{"formula": "PdPt₇", "sg": "#225", "case": "at 12 gigapascals", "xc": "DFT-PBEsol", "V/N [A^3/atom]": 14.3}
{"formula": "GaPdPt₂Sc₄", "sg": "#166", "case": "+1.5% uniaxial strain parallel to [0001]", "xc": "DFT-PBEsol", "calculated energy band gap [eV]": 0.00}
{"formula": "Mn2N", "sg": "Pnnm", "case": "-1% biaxial strain in the (001) plane", "xc": "MS0", "net magnetization [μB/atom]": 1.55}
{"formula": "BaCu₄Sr₂", "sg": "#71", "xc": "PET-OMat-S (machine-learned potential)", "V/N [A^3/atom]": 26.9}